With r²SCAN ΔSCF on r²SCAN+rVV10 geometries, we obtain for a surface Ru atom (bonded to 9 Ru, and to F of the adsorbate; level with the adsorbate-free surface's top heavy atom; one of 6 alike) beside reacted XeF2 (split into Xe (on Ru) and 2 × F (on Ru)) on adsorbate-free Ru(0001) (coverage 0.99 × 10¹⁴ cm⁻²) (remark: its lab check passed, but had no case like this; other products may be lower) an EB(Ru 3d5/2) (EF = 0, calibrated to one experimental line) of 279.70 eV, a ruthenium 3d5/2 core-electron binding energy shift (ΔCEBE) from the same level in the substrate of -0.29 eV, an initial-state contribution to the Ru 3d5/2 core-level shift relative to the substrate peak of -0.20 eV and a ΔBE_final(Ru 3d5/2) vs. substrate peak of -0.09 eV.